{"formula": "AuGaZr", "sg": "F-43m, #216", "xc": "PBEsol", "remark": "doubtful", "average ε∞": 22.63, "zero-frequency electronic refractive index (directional average)": 4.757}